DFT results

| Crystal | Symmetry | Case | Theory | Remark | Result |
|---|---|---|---|---|---|
| Ni | Fm-3m, #225 | isolated 1.8 nm thick (111) slab, 9 atomic layers, 300 K, current along [10-1] | RPBE on rescaled PBEsol geometries | not checked against measurements | ballistic conductance divided by width (Gb/W) 36.0 G₀/nm; conductance per unit cross-section in the ballistic limit 1.51 ×10¹⁵ S/m²; ballistic conductance per unit area relative to bulk 0.867; bulk-normalized conductivity (CRTA, same τ as bulk) 0.848; majority-spin fraction of the ballistic conductance 33 % |
| Ru2Al3 | I4/mmm, #139 | isolated 0.65 nm thick (110) slab, 3 atomic layers, 300 K, current along [1-10] | RPBE on rescaled r²SCAN geometries | not checked against measurements | ballistic conductance divided by width (Gb/W) 5.60 G₀/nm; conductance per unit cross-section in the ballistic limit 0.656 ×10¹⁵ S/m²; ballistic conductance per unit area relative to bulk 1.31; bulk-normalized conductivity (CRTA, same τ as bulk) 0.906 |
| Os2Al3 | I4/mmm | free-standing 1.32 nm thick (110) film, 6 atomic layers, 300 K, current along [1-1-1] | RPBE on rescaled r²SCAN geometries | not checked against measurements | ballistic conductance divided by width (Gb/W) 7.44 G₀/nm; conductance per unit cross-section in the ballistic limit 0.432 ×10¹⁵ S/m²; ballistic conductance per unit area relative to bulk 1.44; bulk-normalized conductivity (CRTA, same τ as bulk) 1.05 |
| TiSi2 | Fddd, #70 | isolated 0.62 nm thick (010) slab, with a the shortest axis and c the longest, 9 atomic layers, both faces Si-terminated and cut 0.72 Å above the next Ti layer, with 4.9 O atoms/nm² adsorbed in an ordered layer on the top face, 300 K, current along [10-1] | PBEsol on rescaled r²SCAN geometries | not checked against measurements; very sensitive to the Fermi level | ballistic conductance divided by width (Gb/W) 1.72 G₀/nm; conductance per unit cross-section in the ballistic limit 0.217 ×10¹⁵ S/m²; ballistic conductance per unit area relative to bulk 0.371; bulk-normalized conductivity (CRTA, same τ as bulk) 0.111; ballistic conductance normalized to the clean-film value in the same crystallographic direction 0.474 |
| NbP | I4_1md, #109 | isolated 0.67 nm thick (100) slab, 4 atomic layers, with 2.6 O atoms/nm² adsorbed in an ordered layer on the top face, 300 K, current along [010] | r2SCAN meta-GGA | not checked against measurements; magnetic here, unlike the bulk, perhaps spuriously; functionals differ widely on its moments | ballistic conductance divided by width (Gb/W) 2.20 G₀/nm; conductance per unit cross-section in the ballistic limit 0.255 ×10¹⁵ S/m²; ballistic conductance per unit area relative to bulk 4.22; bulk-normalized conductivity (CRTA, same τ as bulk) 2.02; majority-spin fraction of the ballistic conductance 51 %; ballistic conductance normalized to the clean-film value in the same crystallographic direction 0.538 |
| HfN | Fm-3m, #225 | isolated 1.75 nm thick (110) slab, 11 atomic layers, 300 K, current along [1-10] | RPBE on rescaled r²SCAN geometries | not checked against measurements | ballistic conductance divided by width (Gb/W) 19.3 G₀/nm; conductance per unit cross-section in the ballistic limit 0.845 ×10¹⁵ S/m²; ballistic conductance per unit area relative to bulk 0.747; bulk-normalized conductivity (CRTA, same τ as bulk) 0.506; majority-spin fraction of the ballistic conductance 54 % |
| Co | P6_3/mmc, #194 | isolated 1.19 nm thick (0001) slab, 6 atomic layers, with 9.6 H atoms/nm² adsorbed in an ordered layer on the top face, 300 K, current along [1-100] | r²SCAN on rescaled PBEsol geometries | not checked against measurements | Sharvin conductance per unit width with EF shifted by -0.2 eV 13.3 G₀/nm; Sharvin conductance per unit width with EF shifted by -0.1 eV 13.5 G₀/nm; Sharvin conductance per unit width with EF shifted by +0.1 eV 15.7 G₀/nm; Sharvin conductance per unit width with EF shifted by +0.2 eV 16.2 G₀/nm |
| OsSi | Pm-3m, #221 | isolated 0.76 nm thick (111) slab, 9 atomic layers, both faces Si-terminated, 300 K, current along [10-1] | r2SCAN meta-GGA | not checked against measurements | Sharvin conductance per unit width with EF shifted by -0.2 eV 7.13 G₀/nm; Sharvin conductance per unit width with EF shifted by -0.1 eV 6.10 G₀/nm; Sharvin conductance per unit width with EF shifted by +0.1 eV 5.93 G₀/nm; Sharvin conductance per unit width with EF shifted by +0.2 eV 4.39 G₀/nm |
| NiAl | Pm-3m, #221 | isolated 5.06 nm thick (110) slab, 25 atomic layers, 300 K, current along [1-10] | r2SCAN meta-GGA | not checked against measurements | Sharvin conductance per unit width with EF shifted by -0.2 eV 55.4 G₀/nm; Sharvin conductance per unit width with EF shifted by -0.1 eV 56.8 G₀/nm; Sharvin conductance per unit width with EF shifted by +0.1 eV 57.6 G₀/nm; Sharvin conductance per unit width with EF shifted by +0.2 eV 56.6 G₀/nm |
| Al3Zr | I4/mmm, #139 | isolated 1.94 nm thick (001) slab, D023 structure, 13 atomic layers, both faces Al-terminated and cut 2.14 Å above the next Al/Zr layer, 300 K, current along [110] | PBEsol on rescaled r²SCAN geometries | not checked against measurements | ballistic conductance divided by width (Gb/W) 13.0 G₀/nm; conductance per unit cross-section in the ballistic limit 0.522 ×10¹⁵ S/m²; ballistic conductance per unit area relative to bulk 1.20; bulk-normalized conductivity (CRTA, same τ as bulk) 1.03 |
| Mo3Al | Pm-3n, #223 | isolated 0.61 nm thick (110) slab, 7 atomic layers, both faces Mo-terminated and cut 0.87 Å above the next Al layer, 300 K, current along [001] | r2SCAN meta-GGA | not checked against measurements; magnetic here, unlike the bulk, perhaps spuriously; functionals differ widely on its moments | ballistic conductance divided by width (Gb/W) 5.33 G₀/nm; conductance per unit cross-section in the ballistic limit 0.674 ×10¹⁵ S/m²; ballistic conductance per unit area relative to bulk 1.17; bulk-normalized conductivity (CRTA, same τ as bulk) 1.21; majority-spin fraction of the ballistic conductance 54 % |
| Ta2N | P-3m1, #164 | isolated 0.44 nm thick (10-10) slab, 5 atomic layers, both faces Ta-terminated and cut 0.89 Å above the next Ta layer, 300 K, current along [0001] | r2SCAN meta-GGA | not checked against measurements | ballistic conductance divided by width (Gb/W) 5.21 G₀/nm; conductance per unit cross-section in the ballistic limit 0.909 ×10¹⁵ S/m²; ballistic conductance per unit area relative to bulk 0.984; bulk-normalized conductivity (CRTA, same τ as bulk) 0.392 |
| Re | P6_3/mmc, #194 | isolated 1.19 nm thick (10-10) slab, 10 atomic layers, both faces Re-terminated and cut 0.80 Å above the next layer, 300 K, current along [1-210] | PBEsol on rescaled r²SCAN geometries | not checked against measurements | ballistic conductance divided by width (Gb/W) 17.6 G₀/nm; conductance per unit cross-section in the ballistic limit 1.15 ×10¹⁵ S/m²; ballistic conductance per unit area relative to bulk 0.992; bulk-normalized conductivity (CRTA, same τ as bulk) 0.831 |
| TaN | P-6m2, #187 | isolated 3.05 nm thick (10-10) slab, 24 atomic layers, unlike faces with the top one Ta-terminated, 300 K, current along [1-210] | PBEsol + non-self-consistent spin-orbit coupling on rescaled r²SCAN geometries | not checked against measurements | Sharvin conductance per unit width with EF shifted by -0.2 eV 13.8 G₀/nm; Sharvin conductance per unit width with EF shifted by -0.1 eV 12.3 G₀/nm; Sharvin conductance per unit width with EF shifted by +0.1 eV 8.05 G₀/nm; Sharvin conductance per unit width with EF shifted by +0.2 eV 7.35 G₀/nm |
| NiSi | Pnma, #62 | isolated 0.84 nm thick (001) slab, 12 atomic layers, both faces Si-terminated and cut 0.59 Å above the next Ni layer, 300 K, current along [100] | r2SCAN meta-GGA | not checked against measurements; magnetic here, unlike the bulk, perhaps spuriously; another spin state competes | ballistic conductance divided by width (Gb/W) 4.33 G₀/nm; conductance per unit cross-section in the ballistic limit 0.401 ×10¹⁵ S/m²; ballistic conductance per unit area relative to bulk 0.620; bulk-normalized conductivity (CRTA, same τ as bulk) 0.362; majority-spin fraction of the ballistic conductance 51 % |
| PtAl2 | Fm-3m | free-standing 3.15 nm thick (100) film, 21 atomic layers, both faces Al-terminated, 300 K, current along [011] | PBEsol on rescaled r²SCAN geometries | not checked against measurements | Sharvin conductance per unit width with EF shifted by -0.2 eV 32.7 G₀/nm; Sharvin conductance per unit width with EF shifted by -0.1 eV 32.4 G₀/nm; Sharvin conductance per unit width with EF shifted by +0.1 eV 30.8 G₀/nm; Sharvin conductance per unit width with EF shifted by +0.2 eV 31.8 G₀/nm |
| OsAl | Pm-3m, #221 | isolated 4.03 nm thick (110) slab, 19 atomic layers, 300 K, current along [1-10] | r2SCAN meta-GGA | not checked against measurements | Sharvin conductance per unit width with EF shifted by -0.2 eV 52.1 G₀/nm; Sharvin conductance per unit width with EF shifted by -0.1 eV 50.1 G₀/nm; Sharvin conductance per unit width with EF shifted by +0.1 eV 47.2 G₀/nm; Sharvin conductance per unit width with EF shifted by +0.2 eV 45.1 G₀/nm |
| Al2Sc | Fd-3m, #227 | isolated 0.62 nm thick (110) slab, 5 atomic layers, both faces Al-terminated, 300 K, current along [001] | r2SCAN meta-GGA | not checked against measurements; magnetic here, unlike the bulk, perhaps spuriously; functionals differ widely on its moments | Sharvin conductance per unit width with EF shifted by -0.2 eV 4.76 G₀/nm; Sharvin conductance per unit width with EF shifted by -0.1 eV 5.32 G₀/nm; Sharvin conductance per unit width with EF shifted by +0.1 eV 4.77 G₀/nm; Sharvin conductance per unit width with EF shifted by +0.2 eV 4.02 G₀/nm |
| Pd2Si | P-62m, #189 | isolated 1.25 nm thick (0001) slab, 7 atomic layers, both faces Pd/Si-terminated and cut 1.75 Å above the next Pd/Si layer, 300 K, current along [1-100] | PBEsol on rescaled r²SCAN geometries | not checked against measurements | Sharvin conductance per unit width with EF shifted by -0.2 eV 4.86 G₀/nm; Sharvin conductance per unit width with EF shifted by -0.1 eV 4.17 G₀/nm; Sharvin conductance per unit width with EF shifted by +0.1 eV 4.50 G₀/nm; Sharvin conductance per unit width with EF shifted by +0.2 eV 5.17 G₀/nm |
| TaP | I4_1md, #109 | isolated 0.57 nm thick (001) slab, 4 atomic layers, unlike faces with the top one Ta-terminated, with 9 N atoms/nm² adsorbed in an ordered layer on the top face, 300 K, current along the more conductive in-plane <100> axis | PBEsol on rescaled r²SCAN geometries | not checked against measurements | Sharvin conductance per unit width with EF shifted by -0.2 eV 7.35 G₀/nm; Sharvin conductance per unit width with EF shifted by -0.1 eV 8.86 G₀/nm; Sharvin conductance per unit width with EF shifted by +0.1 eV 5.18 G₀/nm; Sharvin conductance per unit width with EF shifted by +0.2 eV 4.38 G₀/nm |
| Os | P63/mmc | free-standing 0.65 nm thick (0001) film, 3 atomic layers, with 7.7 O atoms/nm² adsorbed in an ordered layer on the top face, 300 K, current along [11-20] | RPBE on rescaled r²SCAN geometries | not checked against measurements | Sharvin conductance per unit width with EF shifted by -0.2 eV 7.62 G₀/nm; Sharvin conductance per unit width with EF shifted by -0.1 eV 7.66 G₀/nm; Sharvin conductance per unit width with EF shifted by +0.1 eV 7.83 G₀/nm; Sharvin conductance per unit width with EF shifted by +0.2 eV 7.17 G₀/nm |
| Pt2Si | I4/mmm, #139 | isolated 1.83 nm thick (112) slab, 9 atomic layers, 300 K, current along [1-10] | RPBE on rescaled r²SCAN geometries | not checked against measurements | Sharvin conductance per unit width with EF shifted by -0.2 eV 7.78 G₀/nm; Sharvin conductance per unit width with EF shifted by -0.1 eV 8.39 G₀/nm; Sharvin conductance per unit width with EF shifted by +0.1 eV 9.14 G₀/nm; Sharvin conductance per unit width with EF shifted by +0.2 eV 9.20 G₀/nm |
| Nb3Al | Pm-3n, #223 | isolated 0.64 nm thick (110) slab, 7 atomic layers, both faces Nb-terminated and cut 0.92 Å above the next Al layer, 300 K, current along [1-10] | PBEsol + non-self-consistent spin-orbit coupling on rescaled r²SCAN geometries | not checked against measurements | ballistic conductance divided by width (Gb/W) 3.88 G₀/nm; conductance per unit cross-section in the ballistic limit 0.471 ×10¹⁵ S/m²; ballistic conductance per unit area relative to bulk 0.504; bulk-normalized conductivity (CRTA, same τ as bulk) 0.539 |